loss of one H atom from adsorbed CH4 to the Cu(111) surface, leaving CH3* and H* by rev-vdW-DF2 (remark: this method missed its lab check) => activation barrier from the adsorbed reactant 1.53 eV, energy of the transition state relative to the gas-phase reactant 1.41 eV
the reaction NbH3(Cp)* → NbH3* + (Cp)* on Si-terminated NbSi2(10-12) by optB88-vdW//rev-vdW-DF2 (remark: the same calculation in rev-vdW-DF2 missed its lab check; the surface itself rearranges; only an estimate, as no saddle converged) => activation barrier from the adsorbed reactant 2.92 eV
dissociation of adsorbed NH3 into adsorbed NH2 and H on CH2CHCH2-precovered Rh(111) (2.0 CH2CHCH2 per nm²), slab cell with a surface area of 1.01 nm² by optB88-vdW//rev-vdW-DF2 (remark: the same calculation in rev-vdW-DF2 missed its lab check on clean surfaces' barriers) => activation barrier from the adsorbed reactant 1.33 eV, reverse activation barrier from the separately adsorbed products 1.26 eV, energy of the transition state relative to the gas-phase reactant 0.42 eV, energy of the transition state less that on the clean surface, both relative to the gas 0.12 eV
the reaction CHCCHC* → 2 CHC* on Ru(10-11) by RPBE//rev-vdW-DF2 => activation barrier from the adsorbed reactant 1.00 eV
SiBr* dissociation to Br* + Si* over Si-terminated Mo3Si(110) by r²SCAN+rVV10//rev-vdW-DF2 (remark: the same calculation in rev-vdW-DF2 missed its lab check; the saddle is mainly another motion than the bond's breaking) => activation barrier from the adsorbed reactant 0.30 eV
dissociation of adsorbed PtF6 into adsorbed PtF5 and an adsorbed F atom on Si-terminated PtSi(011) (axes b < a < c) by RPBE//rev-vdW-DF2 (remark: it probably has a faster way to split; further bonds break past the saddle; the top lies below the separated reactants or products) => activation barrier from the adsorbed reactant -0.01 eV, energy of the transition state relative to the gas-phase reactant -5.54 eV
reaction Mo(CH2CHCH2)Cp(CO)2* → MoCp(CO)2* + CH2CHCH2* on Mo(110) precovered with 1.7 CH2CHCH2 per nm², slab cell with a surface area of 1.75 nm² by optB88-vdW//rev-vdW-DF2 (remark: the same calculation in rev-vdW-DF2 missed its lab check on clean surfaces' barriers; an adsorbed state may be short-lived) => activation barrier from the adsorbed reactant 0.12 eV
reaction CCCC* → 2 C2* on Ni-terminated δ-Ni2Si(100) (axes b < a < c) by optB88-vdW//rev-vdW-DF2 (remark: the same calculation in rev-vdW-DF2 missed its lab check) => activation barrier from the adsorbed reactant 1.11 eV
elementary step SiClCH3* + * → SiCH3* + Cl* on C54-TiSi2(111) with Si termination by r²SCAN+rVV10//rev-vdW-DF2 (remark: the same calculation in rev-vdW-DF2 missed its lab check) => activation barrier from the adsorbed reactant 0.54 eV
reaction Mo((CH3)3CN)N* → MoN* + (CH3)3CN* on Mo/N-terminated β-Mo2N(001) by r²SCAN+rVV10//rev-vdW-DF2 (remark: the same calculation in rev-vdW-DF2 missed its lab check; the program warned about an electronic state) => activation barrier from the adsorbed reactant 0.97 eV
the reaction CH3C(C)NCHCHN* → CH3CC* + NCHCHN* on Al/Ni-terminated NiAl(110) by RPBE//rev-vdW-DF2 => activation barrier from the adsorbed reactant 1.03 eV
Al(CH3)I* → Al(CH3)* + I* on the Al-terminated Al3Ta(110) surface by rev-vdW-DF2 (remark: this method missed its lab check; the saddle has no imaginary mode on a rigid slab; the top lies below the separated reactants or products) => activation barrier from the adsorbed reactant 0.30 eV
splitting of adsorbed H2 into 2 hydrogen adatoms on the (111) surface of iridium precovered with 1.2 ethylcyclopentadienyl ligands per square nanometer, slab cell with a surface area of 1.61 nm² by r²SCAN+rVV10//rev-vdW-DF2 (remark: the same calculation in rev-vdW-DF2 missed its lab check on clean surfaces' barriers; the saddle is mainly another motion than the bond's breaking) => activation barrier from the adsorbed reactant 0.06 eV, reverse activation barrier from the separately adsorbed products 0.90 eV, energy of the transition state relative to the gas-phase reactant -0.03 eV
elementary step CH3F* → CH3* + F* at the Co/Si-terminated (100) surface of CoSi by optB88-vdW//rev-vdW-DF2 (remark: the same calculation in rev-vdW-DF2 missed its lab check) => activation barrier from the adsorbed reactant 0.98 eV, energy of the transition state relative to the gas-phase reactant 0.58 eV
surface decomposition of AlH2* to AlH* + H* on the Al termination of θ-CuAl2(001) by optB88-vdW//rev-vdW-DF2 (remark: the same calculation in rev-vdW-DF2 missed its lab check; the saddle is mainly another motion than the bond's breaking) => activation barrier from the adsorbed reactant 0.50 eV
CH3CCH* → CH3C* + CH* on Al/Rh-terminated RhAl(110) by optB88-vdW//rev-vdW-DF2 (remark: the same calculation in rev-vdW-DF2 missed its lab check) => activation barrier from the adsorbed reactant 1.93 eV, energy of the transition state relative to the gas-phase reactant -0.27 eV
the reaction Al(C2H5)F* → AlF* + C2H5* on Al/Ir-terminated IrAl(110) by rev-vdW-DF2 (remark: this method missed its lab check) => activation barrier from the adsorbed reactant 0.78 eV
the reaction SiIOC(CH3)(CHC(CH3)(O))* → SiOC(CH3)(CHC(CH3)(O))* + I* on Si-terminated CoSi2(111) by r²SCAN+rVV10//rev-vdW-DF2 (remark: the same calculation in rev-vdW-DF2 missed its lab check) => activation barrier from the adsorbed reactant 0.73 eV
dissociation of adsorbed CH3CH into adsorbed CH2CH and adsorbed H on the Ru/Si-terminated (110) surface of CsCl-type RuSi by r²SCAN+rVV10//rev-vdW-DF2 (remark: the same calculation in rev-vdW-DF2 missed its lab check) => activation barrier from the adsorbed reactant 0.33 eV
CH3CH(CH3)NCHCHNC(CH2)CH3* → CH3CH(CH3)NCHCHN* + CH3CCH2* on Ni/Si-terminated NiSi(111) by rev-vdW-DF2 (remark: this method missed its lab check) => activation barrier from the adsorbed reactant 1.36 eV, energy of the transition state relative to the gas-phase reactant -2.88 eV
Co(CO)3(NO)* dissociation into Co(CO)3* and NO* on Co(0001) by rev-vdW-DF2 (remark: this method missed its lab check; a ligand is bound by another atom than usual; it probably has a faster way to split) => activation barrier from the adsorbed reactant 0.26 eV
loss of N(CH3)3 from surface-bound AlH3(N(CH3)3), giving AlH3* + N(CH3)3*, on Al/Sc-terminated Al3Sc(111) by rev-vdW-DF2 (remark: this method missed its lab check; it probably has a faster way to split) => activation barrier from the adsorbed reactant 0.65 eV, energy of the transition state relative to the gas-phase reactant -0.85 eV
the reaction TiNCl2* → TiCl2* + N* on N/Ti-terminated TiN(100) by RPBE//rev-vdW-DF2 => activation barrier from the adsorbed reactant 2.96 eV
MoSi2(10-11) surface reaction CHOH* → HCO* + H* (hexagonal crystal structure, Si-terminated slab) by optB88-vdW//rev-vdW-DF2 (remark: the same calculation in rev-vdW-DF2 missed its lab check) => activation barrier from the adsorbed reactant 0.72 eV
reaction Ta(N(CH3)2)3(NH2)* → Ta(N(CH3)2)3* + NH2* on N-terminated ε-TaN(10-11) by RPBE//rev-vdW-DF2 (remark: a much lower path may exist) => activation barrier from the adsorbed reactant 0.86 eV
Ti–F bond cleavage in adsorbed TiF, leaving Ti* and F*, on Al3Ti(110) with Al termination by optB88-vdW//rev-vdW-DF2 (remark: the same calculation in rev-vdW-DF2 missed its lab check) => activation barrier from the adsorbed reactant 1.01 eV